DFT results

Compound	Space group	Case	Method	Remark	E_f [eV per atom]
Zn4Al	R-3m	-	MACE-MPA-0 (machine-learned potential)	-	0.0
Ga2TeS	P63mc	-	r2SCAN+D3(BJ)	-	-0.5
CaSn3GeO9	C2	-	PBEsol	-	-1.8
Sr2GeO4	P21/c	-	MS0	doubtful: it includes the strain energy of another functional's geometry	-2.7
Ag3PS3	R3c	-	MACE-MPA-0 (machine-learned potential)	doubtful: it relaxed to a cell whose proportions differ from the given one's by over 8%	-0.1
Ni2Pt2Al3Si5	Fmm2	-	HSE06	doubtful: it includes the strain energy of another functional's geometry	-0.6
TiNbAl6	C2/m	-	PET-OMat-S (machine-learned potential)	-	-0.4
Hf6TiN7	R-3m	-	LDA	doubtful: it includes the strain energy of another functional's geometry	-2.2
K8CoCuP4	P2/m	-	MACE-MPA-0 (machine-learned potential)	-	-0.3
MgPb4Se5	C2/m	-	optPBE-vdW	doubtful: it includes the strain energy of another functional's geometry	-0.7
Zr2Ti4VN7	Imm2	-	LDA	doubtful: it includes the strain energy of another functional's geometry	-2.3
Cd2Hg3S2Te3	R3m	-	r2SCAN	-	-0.4
Ni3Al2	Fdd2	-	HSE06	doubtful: it includes the strain energy of another functional's geometry	-0.5
MgCd2SSe2	Immm	-	PET-OMat-S (machine-learned potential)	-	-0.7
Ca3Au6Si2Ge4	Fmm2	-	PET-OMat-S (machine-learned potential)	-	-0.5
Co2Ni3Ru3Ge2Si6	P1	-	MACE-MPA-0 (machine-learned potential)	-	-0.5
Ca2ZnNAs	P21/m	-	HSE06	-	-0.9
Ta2Mo4RuIr	Pmmm	-	PBEsol	-	-0.1
TiNiAl6	C2	-	SevenNet-l3i5 (machine-learned potential)	doubtful: it relaxed to a cell whose proportions differ from the given one's by over 8%	-0.3
V3Fe2	P4/mmm	-	SevenNet-0 (machine-learned potential)	-	-0.2
TiIr4Al5	P4/mmm	-	r2SCAN+SOC	doubtful: it includes the strain energy of another functional's geometry	-0.9
CsPbInBrCl5	P1	-	PBEsol	-	-1.4
MgSc5Se6	C2/m	-	r2SCAN+D3(BJ)-ATM	doubtful: it includes the strain energy of another functional's geometry	-1.8
Fe2Co2Ni5Au3	Cm	-	HSE06	doubtful: it includes the strain energy of another functional's geometry	-0.1
Ba5S4Te	Immm	-	MACE-MPA-0 (machine-learned potential)	-	-2.0
ScZrRuIn	P4mm	-	PET-MAD-S 1.6 (machine-learned potential)	-	-0.6
AuNi3In	C2/m	-	LDA	-	0.0
CsGaBr4	Pnma	-	r2SCAN	-	-1.6
BaBi2As	C2/m	-	revTPSS	doubtful: it includes the strain energy of another functional's geometry	-0.5
CaBi2O4	R-3m	sheet, 1 layer	r2SCAN+rVV10	-	-1.8
MoPdSe4	P21/c	-	SevenNet-l3i5 (machine-learned potential)	-	-0.3
Ni3CuAl3	R3m	-	LDA	doubtful: it includes the strain energy of another functional's geometry	-0.1